We ran DFT (PBEsol) on the Σ13(431) symmetric tilt grain boundary about the [1̄11] axis in fcc silver (remark: the same calculation in r2SCAN missed its lab check) and found that its GBE (grain boundary energy) is 0.638 J/m^2.
We ran DFT (PBEsol) on the asymmetric 48.6° grain boundary (2 -5 0)/(-14 -1 8) (Σ87) in fcc Ir (remark: not checked against measurements) and found that its grain boundary energy (γ_gb) is 2.18 J/m^2.
When the Σ51 (772)[1-10] symmetric tilt grain boundary in bcc Ta is calculated with r2SCAN meta-GGA (remark: this method missed its lab check; may depend on the cell's size), the grain boundary energy (γ_gb) is 1.317 J/m^2 and the interfacial excess volume per unit area is 0.11 Å.
We ran r2SCAN meta-GGA on the Σ43 (335)[1-10] symmetric tilt grain boundary in bcc W (remark: this method missed its lab check) and found that its grain boundary energy (γ_gb) is 2.137 J/m^2 and its interfacial excess volume per unit area is 0.19 Å.
When the Σ = 3 [11̄0] (221̄)//(001) asymmetrical tilt boundary in NaCl-type MgO is calculated with HSE06 hybrid DFT (remark: not checked against measurements), the GBE (grain boundary energy) is 2.361 J/m^2.
When the asymmetric 75° grain boundary (1 -4 2)/(-1 0 6) in L10 TiAl is calculated with DFT (PBEsol) (remark: not checked against measurements; sensitive to the k-points), the grain boundary energy (γ_gb) is 1.3 J/m^2.
We ran DFT (PBEsol) on the RuAl grain boundary (CsCl prototype, asymmetric tilt, rotation axis [110], rotation angle 45.0°, GB planes (2̄ 2 7)/(5̄ 5 3)) (remark: not checked against measurements; a lower structure may exist) and found that its grain boundary energy (γ_gb) is 1.81 J/m^2.
We ran r2SCAN meta-GGA on the Σ57 (445)[1-10] symmetric tilt grain boundary in bcc Mo (remark: this method missed its lab check) and found that its grain boundary energy (γ_gb) is 2.103 J/m^2 and its interfacial excess volume per unit area is 0.23 Å.